Calculated properties

Within r2SCAN + harmonic transition-state theory, interstitial fluorine (F_i) diffusion in tetragonal titanium aluminide (TiAl) [P4/mmm] (in the slowest direction, within the (001) plane) (remark: not checked against measurements; run without spin, though r2SCAN would give the crystal moments) is found to have a log₁₀ D (D in m²/s) at 100 °C of -16.0, a log₁₀ D (D in m²/s) at 400 °C of -11.8, a log₁₀ D (D in m²/s) at 800 °C of -9.8, an activation energy for diffusion from the Arrhenius slope at 400 °C of 0.70 eV and a log10 of the diffusion pre-exponential factor D_0 (m²/s) at 400 °C of -6.5.

Within RPBE + harmonic transition-state theory on rescaled r2SCAN geometries and vibrations, Cl migration by the interstitial mechanism in NiAl [Pm-3m] (remark: not checked against measurements; the small cell strains the interstitial, raising its energy; the small cell strains the saddle, raising its energy; most of the impurity would be trapped at vacancies, so a measured diffusivity would be lower) is found to have a log₁₀ D (D in m²/s) at 100 °C of -10.5, a log₁₀ D (D in m²/s) at 400 °C of -8.9, a log₁₀ D (D in m²/s) at 800 °C of -8.2, an activation energy for diffusion from the Arrhenius slope at 400 °C of 0.26 eV and a log10 of the diffusion pre-exponential factor D_0 (m²/s) at 400 °C of -7.0.

Interstitial hydrogen (H_i) diffusion in orthorhombic titanium disilicide (TiSi2) [Fddd] (no tunneling, with a the shortest axis and c the longest, in the slowest direction, along [100]) was studied in RPBE + harmonic transition-state theory on rescaled r2SCAN geometries and vibrations (remark: not checked against measurements), where its log₁₀ D (D in m²/s) at 100 °C equals -11.9, its log₁₀ D (D in m²/s) at 400 °C equals -9.5, its log₁₀ D (D in m²/s) at 800 °C equals -8.4, its activation energy for diffusion from the Arrhenius slope at 400 °C equals 0.40 eV and its log10 of the diffusion pre-exponential factor D_0 (m²/s) at 400 °C equals -6.5.

Interstitial phosphorus (P_i) diffusion in tetragonal copper dialuminide (CuAl2) [I4/mcm] (in the fastest direction, along [001]) was studied in PBEsol + harmonic transition-state theory on rescaled r2SCAN geometries and vibrations (remark: not checked against measurements; most of the impurity would be trapped at vacancies, so a measured diffusivity would be lower), where its log₁₀ D (D in m²/s) at 100 °C equals -11.6, its log₁₀ D (D in m²/s) at 400 °C equals -9.5, its log₁₀ D (D in m²/s) at 800 °C equals -8.5, its activation energy for diffusion from the Arrhenius slope at 400 °C equals 0.36 eV and its log10 of the diffusion pre-exponential factor D_0 (m²/s) at 400 °C equals -6.8.

Within PBEsol + harmonic transition-state theory on rescaled RPBE geometries and vibrations, N migration by the interstitial mechanism in Ni [Fm-3m] (ferromagnetic) (remark: the same calculation in RPBE missed its lab check on diffusivities) is found to have a log₁₀ D (D in m²/s) at 100 °C of -25.5, a log₁₀ D (D in m²/s) at 400 °C of -16.9, a log₁₀ D (D in m²/s) at 800 °C of -12.9, an activation energy for diffusion from the Arrhenius slope at 400 °C of 1.43 eV and a log10 of the diffusion pre-exponential factor D_0 (m²/s) at 400 °C of -6.2.

Within RPBE + harmonic transition-state theory on rescaled r2SCAN geometries and vibrations, interstitial helium (He_i) diffusion in cubic molybdenum (Mo) [Im-3m] (remark: not checked against measurements; rough, as the barrier is comparable to kT; most of the impurity would be trapped at vacancies, so a measured diffusivity would be lower) is found to have a log₁₀ D (D in m²/s) at 100 °C of -8.0, a log₁₀ D (D in m²/s) at 400 °C of -7.6, a log₁₀ D (D in m²/s) at 800 °C of -7.5, an activation energy for diffusion from the Arrhenius slope at 400 °C of 0.06 eV and a log10 of the diffusion pre-exponential factor D_0 (m²/s) at 400 °C of -7.2.

Within PBEsol + harmonic transition-state theory on rescaled r2SCAN geometries and vibrations, interstitial sulfur (S_i) diffusion in cubic scandium trialuminide (Al3Sc) [Pm-3m] (remark: not checked against measurements; most of the impurity would be trapped at vacancies, so a measured diffusivity would be lower) is found to have a log₁₀ D (D in m²/s) at 100 °C of -16.7, a log₁₀ D (D in m²/s) at 400 °C of -12.4, a log₁₀ D (D in m²/s) at 800 °C of -10.5, an activation energy for diffusion from the Arrhenius slope at 400 °C of 0.71 eV and a log10 of the diffusion pre-exponential factor D_0 (m²/s) at 400 °C of -7.1.

N migration by the interstitial mechanism in Pt [Fm-3m] was studied in RPBE + harmonic transition-state theory on rescaled r2SCAN geometries and vibrations (remark: the same calculation in r2SCAN missed its lab check on diffusivities; run without spin, though r2SCAN would give the crystal moments), where its log₁₀ D (D in m²/s) at 100 °C equals -27.6, its log₁₀ D (D in m²/s) at 400 °C equals -18.1, its log₁₀ D (D in m²/s) at 800 °C equals -13.6, its activation energy for diffusion from the Arrhenius slope at 400 °C equals 1.59 eV and its log10 of the diffusion pre-exponential factor D_0 (m²/s) at 400 °C equals -6.2.

an additional C atom in a-TaN (mean over cells, no tunneling) was studied in PBEsol + harmonic transition-state theory on rescaled r2SCAN geometries and vibrations (remark: not checked against measurements; a most stable site has a host atom moved to another place, and a lower one may have been missed; leaves out a cell with no converged saddle; for H in metallic glasses such barriers are mostly above the measured ones; a learned potential made the glass; may be off by several orders of magnitude), where its log₁₀(D/m² s⁻¹) at 25 °C equals -67.3, its log₁₀(D/m² s⁻¹) at 100 °C equals -55.1 and its log₁₀(D/m² s⁻¹) at 400 °C equals -33.4.

Interstitial bromine (Br_i) diffusion in cubic metallic rhodium (Rh) [Fm-3m] was studied in RPBE + harmonic transition-state theory on rescaled r2SCAN geometries and vibrations (remark: not checked against measurements; the small cell strains the interstitial, raising its energy; the small cell strains the saddle, raising its energy; most of the impurity would be trapped at vacancies, so a measured diffusivity would be lower), where its log₁₀ D (D in m²/s) at 100 °C equals -22.3, its log₁₀ D (D in m²/s) at 400 °C equals -14.9, its log₁₀ D (D in m²/s) at 800 °C equals -11.5, its activation energy for diffusion from the Arrhenius slope at 400 °C equals 1.23 eV and its log10 of the diffusion pre-exponential factor D_0 (m²/s) at 400 °C equals -5.7.

an additional O atom in a-Ta2N (mean over cells, no tunneling) was studied in r2SCAN + harmonic transition-state theory (remark: not checked against measurements; the glass itself settled at a site, which makes this unsure; a most stable site has a host atom moved to another place, and a lower one may have been missed; for H in metallic glasses such barriers are mostly above the measured ones; a learned potential made the glass; may be off by several orders of magnitude), where its log₁₀(D/m² s⁻¹) at 25 °C equals -42.4, its log₁₀(D/m² s⁻¹) at 100 °C equals -35.2 and its log₁₀(D/m² s⁻¹) at 400 °C equals -22.5.

Within PBEsol + harmonic transition-state theory on rescaled r2SCAN geometries and vibrations, interstitial carbon (C_i) diffusion in trigonal Ni2Al3 [P-3m1] (in the fastest direction, within the (001) plane) (remark: not checked against measurements) is found to have a log₁₀ D (D in m²/s) at 100 °C of -12.1, a log₁₀ D (D in m²/s) at 400 °C of -9.6, a log₁₀ D (D in m²/s) at 800 °C of -8.4, an activation energy for diffusion from the Arrhenius slope at 400 °C of 0.42 eV and a log10 of the diffusion pre-exponential factor D_0 (m²/s) at 400 °C of -6.4.